When a vacant strontium site in tetragonal Mg<sub>3</sub>SrSiN<sub>4</sub> in I4<sub>1</sub>/a, tetragonal is calculated with r²SCAN with HSE06 band edges (remark: further charges may be stable), the no. of unpaired electrons for defect charge -1 is 1 and the no. of unpaired electrons for defect charge -2 is 0.00.
We ran r²SCAN on the tetragonal Ni<sub>2</sub>SrGe<sub>2</sub>(001) surface in I4/mmm, tetragonal (half a layer of Sr termination above Ge) and found that its direction-averaged surface stress (tensile positive) is 0.6 N/m.
When a sulfur atom occupying an oxygen lattice site paired with a tungsten atom occupying a hafnium lattice site in monoclinic HfO<sub>2</sub> in P2<sub>1</sub>/c, monoclinic is calculated with HSE06 (remark: S_O–W_Hf(+6) may not be converged; the host may rearrange around S_O–W_Hf(+6); a level of S_O–W_Hf may be missing), the metastable (7+/6+) defect level above the top of the valence band is 0.04 eV, the metastable (7+/6+) defect level below the bottom of the conduction band is 5.65 eV, the metastable (6+/5+) defect level above the top of the valence band is 1.74 eV and the metastable (6+/5+) defect level below the bottom of the conduction band is 3.94 eV.
We ran r²SCAN on the cubic Tl<sub>3</sub>Ho(110) surface in Pm-3m, cubic (half a layer of Tl termination above HoTl) and found that its direction-averaged surface stress (tensile positive) is 1.2 N/m.
When a random alloy of In0.75Dy0.25TaO4 in P2/c is calculated with r²SCAN, the mixing energy is 11.4 meV/atom, the ΔH<sub>mix</sub>/[x(1 − x)] is 0.366 eV per shared site, the crystal density is 8.40 g cm⁻³ and the V/V<sub>Vegard</sub> − 1 is 1.0 %.
We ran r²SCAN+rVV10 with HSE06 band edges on a carbon atom occupying a phosphorus lattice site in tetragonal Sn<sub>2</sub>HgMgP<sub>4</sub> in I-4, tetragonal (defect formation energy minimized over growth conditions) and found that its E<sub>f</sub>(q = 0, E<sub>F</sub> = E<sub>VBM</sub>) is 3.40 eV and its E<sub>f</sub>(q = -1, E<sub>F</sub> = E<sub>VBM</sub>) is 3.44 eV.
We ran r²SCAN on the tetragonal FeNb<sub>4</sub>P(110) surface in P4/mcc, tetragonal (half a layer of Nb termination above Nb) and found that its direction-averaged surface stress (tensile positive) is 0.6 N/m.
We ran r²SCAN on the cubic IrNi<sub>7</sub>(110) surface in Fm-3m, cubic (half a layer of Ni termination above Ni<sub>3</sub>Ir) and found that its direction-averaged surface stress (tensile positive) is 2.1 N/m.
We ran r²SCAN with HSE06 band edges on Cl vacancy in Tm4O4(BO3)Cl in P21/c (remark: further charges may be stable) and found that its zero-phonon line energy E<sub>ZPL</sub> for capture of a hole by the defect with charge 0 is 4.78 eV, its relaxation energy for hole capture in charge state 0 is 1.01 eV, its mean energy of the phonons coupled to hole capture by a centre of charge 0 is 48 meV, its lower-bound Huang-Rhys factor for capture of a hole by the defect with charge 0 is 21.1, its classical hole capture barrier (q = 0) is 3.51 eV and its free-to-bound emission peak (radiative hole capture, initial q = 0) is 3.77 eV.
We ran DD-RSH-CAM on a vacant cadmium site in orthorhombic SnCdAsP in I2<sub>1</sub>2<sub>1</sub>2<sub>1</sub>, orthorhombic and found that its (+/0) defect level above the top of the valence band is 0.37 eV, its (+/0) defect level below the bottom of the conduction band is 0.41 eV, its (0/2−) defect level above the top of the valence band is 0.43 eV and its (0/2−) defect level below the bottom of the conduction band is 0.35 eV.
When an oxygen self-interstitial in cubic ordered In<sub>1.5</sub>Ga<sub>0.5</sub>O<sub>3</sub> in Ia-3, cubic is calculated with r²SCAN with HSE06 band edges, the no-phonon line energy for electron trapping by the defect in charge state +1 is 1.82 eV, the reorganization energy for electron capture by the q = +1 defect is 0.84 eV, the ⟨ħω⟩ (e⁻ capture, initial q = +1) is 59 meV, the lower bound on the Huang–Rhys factor S for electron capture in charge state +1 is 14.2, the classical barrier for nonradiative electron capture in the +1 charge state is 0.29 eV and the emission peak energy for radiative electron capture in charge state +1 is 0.98 eV.
When a vacant silicon site in gamma-Y<sub>2</sub>Si<sub>2</sub>O<sub>7</sub> in P2<sub>1</sub>/c, monoclinic (defect formation energy minimized over growth conditions) is calculated with r²SCAN with HSE06 band edges, the defect formation energy with E<sub>F</sub> halfway between the VBM and CBM is 4.96 eV.
When a fluorine atom occupying a tellurium lattice site in tetragonal CdCuAgSiTe<sub>4</sub> in I-4, tetragonal (defect formation energy minimized over growth conditions) is calculated with r²SCAN+rVV10 with HSE06 band edges (remark: further charges may be stable), the defect formation energy with E<sub>F</sub> halfway between the VBM and CBM is 1.96 eV.
We ran r²SCAN on a random mixed crystal of CuAl<sub>0.633</sub>Sc<sub>0.367</sub>O<sub>2</sub> in R-3m, rhombohedral and found that its mean Al–O NN distance is 1.93 Å and its mean Sc–O NN distance is 2.09 Å.
We ran r²SCAN+rVV10 with HSE06 band edges on a chlorine atom occupying an oxygen lattice site in monoclinic Rb<sub>2</sub>OHBr in P2<sub>1</sub>/m, monoclinic and found that its no. of unpaired electrons for defect charge +1 is 0.00, its no. of unpaired electrons for defect charge 0 is 1 and its no. of unpaired electrons for defect charge -1 is 0.00.
When the (110) surface of TaCr2 in Fd-3m (ending in half a plane of Cr over TaCr) is calculated with r²SCAN, the E<sub>surf</sub> is 3.55 J/m².